{"formula": "In4SnBi4", "sg": "I4/m", "xc": "r2SCAN+rVV10", "400–700 nm absorption cross section per volume of a sphere in water in the small-particle limit [μm²/μm³]": 7.6, "700–1350 nm absorption cross section per volume of a sphere in water in the small-particle limit [μm²/μm³]": 1.9}
{"formula": "ScPd7", "sg": "Fm-3m", "xc": "r2SCAN", "remark": "metallic, and in good metals electrons carry most of the heat", "B/G ratio": 3.16, "compressional wave velocity [km s⁻¹]": 4.78, "transverse speed of sound [km s⁻¹]": 2.26, "Debye velocity [km s⁻¹]": 2.54, "θ_Debye [K]": 305, "minimum lattice thermal conductivity [W/m·K]": 0.84}
{"formula": "KCaPu2Br8", "sg": "P2/m", "xc": "r2SCAN+U", "mean net atomic charge of K from Bader analysis [e]": 0.85, "mean net atomic charge of Ca from Bader analysis [e]": 1.59, "mean net atomic charge of Pu from Bader analysis [e]": 1.78, "mean net atomic charge of Br from Bader analysis [e]": -0.75}
{"formula": "cubic NaCa₂TcH₆", "sg": "Fm3̄m, no. 225", "xc": "r2SCAN", "highest H NQR frequency [MHz]": 0.061}
{"formula": "cubic K₄NaCd₃F₁₂", "sg": "Im3̄m, no. 229", "xc": "r2SCAN", "magnetic moment per atom [Bohr magnetons per atom]": 0.1}
{"formula": "Sc4BiPSe2", "sg": "P2/m", "xc": "r2SCAN", "3p orbital population per P atom (occupied states)": 4.1, "band center ε_3p − E_F of occupied P states [eV]": -3.54, "4p orbital population per Se atom (occupied states)": 4.8, "band center ε_4p − E_F of occupied Se states [eV]": -4.75}
{"formula": "monoclinic SrV₂O₂F₈", "sg": "C2/m, no. 12", "xc": "r2SCAN+rVV10", "m_e* [m₀]": 17.00}
{"formula": "YMg6Zr", "sg": "P4/mmm", "xc": "r2SCAN", "shear modulus G [GPa]": 28.2, "Young's modulus of elasticity [GPa]": 70.7, "Poisson's ratio σ": 0.25, "volumetric mass density [g cm⁻³]": 2.86, "incompressibility K [GPa]": 48.1, "universal anisotropy": 2.4}
{"formula": "TaPd5Al", "sg": "P4/mmm", "xc": "r2SCAN", "zz component of the Ta electric-field-gradient tensor in its principal axis system [×10²¹ V/m²]": 3.21, "quadrupole asymmetry parameter for tantalum": 0.00, "Ta quadrupolar coupling constant C_Q (absolute value) [MHz]": 246, "highest Ta NQR frequency [MHz]": 52.7, "zz component of the Al electric-field-gradient tensor in its principal axis system [×10²¹ V/m²]": -0.22, "quadrupole asymmetry parameter for aluminum": 0.00}
{"formula": "tetragonal Ta₃Nb₄Ru", "sg": "P4/mmm, no. 123", "xc": "r2SCAN", "mean Bader atomic volume of tantalum [Å3]": 18.3, "mean Bader atomic volume of niobium [Å3]": 16.2, "mean Bader atomic volume of ruthenium [Å3]": 19.6}
{"formula": "trigonal RbYMo₂O₈", "sg": "P3̄m1, no. 164", "xc": "r2SCAN", "distance to the convex hull [meV atom⁻¹]": 28, "crystal binding energy relative to isolated atoms [eV per atom]": 5.85, "volumetric mass density [g cm⁻³]": 3.45}
{"formula": "Cu8SiS6", "sg": "Pmn21", "xc": "r2SCAN", "atomic volume [A^3/atom]": 15}
{"formula": "ZnScInSe3", "sg": "Cmcm", "xc": "r2SCAN+rVV10", "B/G ratio": 1.90, "compressional wave velocity [km s⁻¹]": 3.37, "transverse speed of sound [km s⁻¹]": 1.88, "Debye velocity [km s⁻¹]": 2.09, "θ_Debye [K]": 215, "minimum lattice thermal conductivity [W/m·K]": 0.48}
{"formula": "tetragonal Ba₂Zn₄In₃Sn", "sg": "P4̄m2, no. 115", "xc": "r2SCAN", "ε″ (interband, 0.5 eV)": 55, "ε″ (interband, 0.75 eV)": 30, "ε″ (interband, 1 eV)": 19, "ε″ (interband, 1.25 eV)": 17, "ε″ (interband, 1.5 eV)": 22, "ε″ (interband, 2 eV)": 18}
{"formula": "TiAlSi", "sg": "Cmcm", "xc": "r2SCAN", "ε″ (interband, 3 eV)": 17, "ε″ (interband, 5 eV)": 18}
{"formula": "rhombohedral Ba₃YMnS₆", "sg": "R3̄c, no. 167", "xc": "r2SCAN+rVV10", "Fermi-level density of states [per eV per atom]": 0.32}